Simulation summary

Task: estimate the GFN1-xTB (tight binding) result for CGe3Si8 (P3m1, No. 156).
Answer: cell volume per atom 20.6 Å^3/atom

Q: What does HSE06 give for Mg2SiO4 (Fd-3m, No. 227) (under uniaxial strain of +3% in the [111] direction)?
A: The computed energy band gap is 6.67 eV.
When unstrained Mg2SiO4 (forsterite, Pnma) is measured, the band gap is 8.4 eV (single crystal).